First-principles data

With r2SCAN+rVV10, we obtain for ordered Ba0.25Ca0.75Se (R-3m) a shear modulus of elasticity of 32 GPa and a modulus of elasticity of 79 GPa.

With DFT-PBEsol, we obtain for Cd4NaO4 (I4/m) a magnetic moment of 0.00 Bohr magnetons per atom.

Calculations on AlSi4C4N (P3m1) with DFT-r2SCAN yield a bulk elastic modulus of 223 GPa.

Calculations on LiLu2AgMg8S12 (C2) (element: Ag) with r2SCAN, harmonic yield a r2SCAN rms vibrational amplitude of Ag per Cartesian direction at 298 K of 0.142 Å.

With rev-vdW-DF2, we obtain for Bi3Ca2Ba (Cmcm) an E_f of -0.83 eV atom⁻¹.

Calculations on In4S5 (I4/m) (wavelength: 633, thickness: 10) with DFT-r2SCAN yield a smallest eigenvalue of the plasma frequency tensor of 3.14 eV, a plasma frequency anisotropy ωp,mid/ωp,max along the principal axes of 0.62, a width of the transparency window above the lowest plasmon of 0.37 eV, a reflectivity R(λ = 633 nm) of 12 %, a Q_LSP (−ε′/ε″) at 633 nm of 0.00 and a perceptual lightness L* of 45.

Calculations on Cu2La2O5 (Pnma) with r2SCAN+U yield an E_f of -2.42 eV atom⁻¹.

With DFT-r2SCAN, we obtain for Ir4Ge3Sb6Te3 (R-3) a shear modulus of elasticity of 67 GPa and a modulus of elasticity of 165 GPa.

With r2SCAN+rVV10, we obtain for SnBaGePN5 (P212121) a theoretical density of 5.49 g/cm3, a decomposition energy ΔEd (compound minus competing phases) of 33 meV/atom and a cohesive energy of the solid of 4.77 eV atom⁻¹.

With DFT-r2SCAN, we obtain for Fe2SrO4 (Cmc21) a bulk elastic modulus of 77 GPa.

Calculations on Be5Ge2N6 (P21212) with DFT-HSE06 yield a magnetic moment of 0.00 Bohr magnetons per atom.

With r2SCANh, we obtain for nickel metavanadate (P21/c) a computed direct gap Eg^dir of 2.72 eV, a theoretical density of 4.70 g/cm3 and a decomposition energy ΔEd (compound minus competing phases) of 36 meV/atom.